SCAN run on WTe2, sheet finished: ionisation energy = 4.8 eV
GGA-PBEsol run on AsSb3Se3Te3, ultrathin sheet (remark: doubtful) finished: ionisation energy = 5.2 eV
HSE06@PBE run on Bi2OTe2, sheet finished: ionisation energy = 5.4 eV
HSE06@PBE run on germanium selenide, ultrathin sheet, uniaxially strained by +2.4% along a shortest lattice vector, transverse dimensions unchanged finished: ionisation energy = 4.7 eV
GGA-PBEsol run on WSeTe, ultrathin sheet (remark: doubtful) finished: ionisation energy = 4.7 eV
PBEsol+SOC run on SnSiS2Se2, sheet, -1.2% biaxial strain in its plane (remark: doubtful) finished: ionisation energy = 5.5 eV
rVV10 run on Sn2Ge2SSe3, ultrathin sheet (remark: doubtful) finished: ionisation energy = 4.2 eV
AM05 run on BiScSeTe2, sheet (remark: doubtful: the k-points may have missed a band edge, or a crossing of bands) finished: ionisation energy = 5.4 eV
HSE06 hybrid DFT run on HfO2, sheet finished: ionisation energy = 9.0 eV
GGA-PBE run on MnBiSbTe4, sheet finished: ionisation energy = 4.6 eV
GGA-PBE run on ordered PbS0.5Se0.5, ultrathin sheet (remark: doubtful) finished: ionisation energy = 4.4 eV
r2SCAN+D4 run on TlGaSSe, ultrathin sheet (remark: doubtful) finished: ionisation energy = 5.2 eV